* Ag1 Cl6 Cs2 Rh1 (P3̄m1): DFT-PBEsol ΔH_f -1.2 eV/atom
* C1 In1 Ti2 Y1 (P4/mmm): DFT-r2SCAN density of states N(E) averaged over approximately E_F ± 0.2 eV 0.803 states/eV per atom, ħω_p (directional average) 3.047 eV, free-carrier plasma energy in the ab plane 3.001 eV, unscreened plasma frequency along c 3.138 eV, orientationally averaged ρλ figure of merit 16.20 10⁻¹⁶ Ω m², in-plane ρ_0 × λ (⊥ c) 16.25 10⁻¹⁶ Ω m²